Compound	System	Theory	Remark	Quadrupole coupling C_Q of ⁷¹Ga [MHz]	Field-gradient asymmetry η
InGaZnO4 (amorphous)	Ga atom (neighbours O at 1.80, 1.88 and 1.90 Å; H at 1.58 Å; nearest metal Zn at 3.23 Å; 1.58 Å from the defect) at an O vacancy holding one H (charge -1; as H on metal; the missing O was bonded to 2 Ga and 1 Zn; nearest metals Zn at 1.6 Å, Ga at 1.8 Å, Ga at 1.9 Å, Zn at 3.2 Å and In at 3.3 Å)	HSE06 on r2SCAN geometries	such values missed their lab check; a learned potential made the glass; it may ionize in a larger cell; metals trap two of the electrons, and in HSE06 such forms are almost never as stable as charge +1	21.0	0.83